Computed values

* antipolar orthorhombic (Pbca) HfO2 with La on 6.25% of the cation sites and compensating vacancies on 1.56% of the O sites, clamped to the polar phase's (111) plane at -1% biaxial strain, in its own lowest orientation, one quasi-random Hf30La2O63 cell: r²SCAN+rVV10 effective coordination number of La 6.5, mean bond length of La 2.373 Å, effective coordination number of Hf 6.7, mean bond length of Hf 2.126 Å, effective coordination number of O 3.4, mean bond length of O 2.130 Å
* La-V co-doped m-Hf0.5Zr0.5O2 (P21/c), 9.38 cat% La and 9.38 cat% V, zero external stress, random alloy modelled by one Hf13Zr13La3V3O64 SQS: r²SCAN+rVV10 effective coordination number of La 6.4, mean bond length of La 2.353 Å, effective coordination number of Hf 6.3, mean bond length of Hf 2.115 Å, effective coordination number of Zr 6.5, mean bond length of Zr 2.138 Å
* antipolar orthorhombic (Pbca) Hf0.5Zr0.5O2 with La on 6.25% of cation sites, compensating vacancies on 1.56% and uncompensated vacancies on 1.56% of O sites, zero external stress, random alloy modelled by one Hf15Zr15La2O62 SQS: r²SCAN+rVV10 effective coordination number of La 6.1, mean bond length of La 2.413 Å, effective coordination number of Hf 6.7, mean bond length of Hf 2.134 Å, effective coordination number of Zr 6.6, mean bond length of Zr 2.146 Å
* antipolar Pbca-ZrO2 with 6.25% of the host cations replaced by lanthanum and 1.56% of the oxygen sites left vacant to compensate, lattice-matched to the polar phase's (111) plane under 0% biaxial strain, own minimum-energy orientation, cation disorder from a single Zr30La2O63 SQS: r²SCAN+rVV10 effective coordination number of La 6.6, mean bond length of La 2.393 Å, effective coordination number of Zr 6.7, mean bond length of Zr 2.148 Å, effective coordination number of O 3.4, mean bond length of O 2.152 Å
* antipolar Pbca-HfO2 with 12.5% of the host cations replaced by lanthanum and 3.12% of the oxygen sites left vacant to compensate, lattice-matched to the polar phase's (111) plane under -2% biaxial strain, own minimum-energy orientation, cation disorder from a single Hf28La4O62 SQS: r²SCAN+rVV10 effective coordination number of La 6.9, mean bond length of La 2.406 Å, effective coordination number of Hf 6.5, mean bond length of Hf 2.117 Å, effective coordination number of O 3.2, mean bond length of O 2.127 Å
* co-substituted antipolar Pbca-ZrO2 with La at a cation fraction of 6.25% and Cl at an anion fraction of 3.12%, zero external stress, random alloy modelled by one Zr30La2O62Cl2 SQS: r²SCAN+rVV10 effective coordination number of La 7.1, mean bond length of La 2.414 Å, effective coordination number of Zr 6.6, mean bond length of Zr 2.155 Å, effective coordination number of O 3.4, mean bond length of O 2.158 Å